First-principles data

bare W(110) versus amorphous Si3N4 with 4.3 NH2 and 4.3 NH per nm², initial uptake of HfCl4 after the inhibitor trimethoxy(propyl)silane (100 Pa; a full layer wherever it stays), precursor at 10 Pa; transition-state theory on rev-vdW-DF2//r2SCAN+rVV10 (no better than guessing on published processes) (remark: this method missed its lab check on sticking probabilities; first steps on ideal surfaces, not a film's selectivity; one patch of a glass that a learned potential made; the slab has a lower form; this approach missed its lab check on selectivity); log10 uptake rate on W(110) minus log10 uptake rate on Si$_3$N$_4$ at 150 °C 0.0